Calculated properties

calcium platinum gallium germanide CaPt2GaGe (I4mm) by r²SCAN+D3(BJ) -> density of states N(E) averaged over approximately E_F ± 0.2 eV 0.482 states/eV per atom
CoNiCuSn2 intermetallic (P3m1), lattice fixed to that of CoNiCuAl2 by AM05 -> density of states N(E) averaged over approximately E_F ± 0.2 eV 0.434 states/eV per atom
CdLaYAl intermetallic (F-43m) by DFT (PBEsol) -> density of states N(E) averaged over approximately E_F ± 0.2 eV 0.878 states/eV per atom, average Fermi velocity 2.738 10⁵ m/s, polycrystalline shear modulus in the Voigt-Reuss-Hill approximation 30.33 GPa, Young's modulus (Voigt–Reuss–Hill average) 77.66 GPa, c11 78.67 GPa, c12 48.93 GPa
ordered Ca3In0.5Ga0.5O (Fm-3m), at 1 GPa by PBEsol+D3(BJ) -> density of states N(E) averaged over approximately E_F ± 0.2 eV 0.739 states/eV per atom